Within vdW-DF-cx, the neutral Au self-interstitial in tetragonal ordered AuIn0.5Al1.5 in P-4m2, #115 (24-atom cell) is found to have a density of states within about 0.4 eV of the Fermi level of 0.259 states/eV per atom.

Within SOGGA, a neutral Zn monovacancy in tetragonal TiCu3Zn4 in P4/mmm, #123 (32-atom cell) is found to have a density of states within about 0.4 eV of the Fermi level of 0.535 states/eV per atom.